When CoMn7O12 (space group C2/c) is calculated with r²SCAN+U, the E_form is -1.93 eV atom⁻¹. We ran DFT-PBE on NaO6ReV (space group F-43m) and found that its E_form is -1.94 eV atom⁻¹. We ran r²SCAN+rVV10 on ClHOSr (space group P63mc) and found that its E_form is -2.36 eV atom⁻¹. When Fr2PdBr4 (space group Cmce) is calculated with r²SCAN+rVV10, the E_form is -1.35 eV atom⁻¹. We ran r²SCAN+rVV10 on hexagonal perovskite H3MgRb and found that its E_form is -0.36 eV atom⁻¹. We ran r²SCAN+rVV10 on Ba2(C2O4)F2 (space group C2/m) and found that its E_form is -2.66 eV atom⁻¹. When Dy2Li2O9P2 (space group I-42m) is calculated with DFT (r2SCAN), the E_form is -2.96 eV atom⁻¹. We ran DFT (r2SCAN) on Pt4Sb4Ti3 (space group I-42m) and found that its E_form is -0.88 eV atom⁻¹. When Ba2BeIrO6 (space group P-3m1) is calculated with DFT (r2SCAN), the E_form is -2.14 eV atom⁻¹. We ran HSEsol on AlBS3 (space group P61) and found that its E_form is -0.84 eV atom⁻¹. When AgHgI3 (space group Cc) is calculated with r²SCAN+rVV10, the E_form is -0.29 eV atom⁻¹. We ran DFT (r2SCAN) on BiClO (space group P4/ncc) and found that its E_form is -1.40 eV atom⁻¹. In experiments on BiClO (tetragonal, P4/nmm), the formation enthalpy is -369 kJ/mol, or -1.27 eV/atom. We ran DFT (r2SCAN) on AlB3O6 (space group Imm2) and found that its E_form is -2.63 eV atom⁻¹. When Al2F2O4Si (space group Cm) is calculated with DFT (r2SCAN), the E_form is -3.38 eV atom⁻¹. Measurements on Al2F2O4Si (topaz, Pnma) find a formation enthalpy of -3084.5 kJ/mol (298.15 K). We ran r²SCAN+rVV10 on Ge2Mn6Y (space group I4/mmm) and found that its E_form is -0.32 eV atom⁻¹. When Na3AgS2 (space group Ibam) is calculated with DFT (r2SCAN), the E_form is -1.03 eV atom⁻¹. We ran HSEsol on Al2Sb2TeZn (space group Cm) and found that its E_form is -0.31 eV atom⁻¹. When GeHfO4 (space group I41/amd) is calculated with DFT-PBE, the E_form is -2.53 eV atom⁻¹. We ran r²SCAN+rVV10 on ThSiF8 (space group Amm2) and found that its E_form is -3.86 eV atom⁻¹. When MgPdSi (space group Pnma) is calculated with DFT (r2SCAN), the E_form is -0.55 eV atom⁻¹. When Al2Bi2Fe2O9 (space group Pbam) is calculated with r²SCAN+U, the E_form is -2.15 eV atom⁻¹. We ran PBE0 on Sc2O2(SO4) (space group P-4) and found that its E_form is -2.70 eV atom⁻¹. We ran DFT (r2SCAN) on HTa2 (space group P-3m1) and found that its E_form is 0.07 eV atom⁻¹. Experimentally, HTa2 (phase not stated) has a formation enthalpy of -32.6 kJ/mol (single crystal, 298 K). When BaGe3O9Sn (space group P-6c2) is calculated with r²SCAN+rVV10, the E_form is -2.13 eV atom⁻¹. When Br5FeRb2 (space group P4/mmm) is calculated with r²SCAN+rVV10, the E_form is -1.35 eV atom⁻¹. When Al3Fe3LuY2 (space group R-3m) is calculated with DFT (r2SCAN), the E_form is -0.29 eV atom⁻¹. When CuOs3Ta6 (space group P4/mmm) is calculated with DFT-PBE, the E_form is -0.18 eV atom⁻¹. We ran DFT (r2SCAN) on Cs3Ge2Li5 (space group P-3m1) and found that its E_form is -0.14 eV atom⁻¹. We ran DFT (r2SCAN) on MgMnSe2 (space group P-4m2) and found that its E_form is -1.20 eV atom⁻¹. We ran r²SCAN+rVV10 on CsInPbSe3 (space group Cmcm) and found that its E_form is -0.94 eV atom⁻¹. We ran DFT (r2SCAN) on Ba2H6Pt (space group Cmce) and found that its E_form is -0.67 eV atom⁻¹. We ran DFT (r2SCAN) on monoclinic O3V2 and found that its E_form is -2.67 eV atom⁻¹. Experimentally, O3V2 (R-3c) has a formation enthalpy of -1226 kJ/mol (298 K).